Simulation summary

HSE06 gives interstitial Cu at the Σ13 (510)[001] symmetric tilt grain boundary in diamond-cubic Si (in charge state +1, with 1.51 nm² of boundary area per solute atom) (remark: not checked against measurements; no finite-size charge correction) a solute trapping energy at the most stable trap site relative to an interstitial site in bulk Si, negative if trapped of -0.40 eV.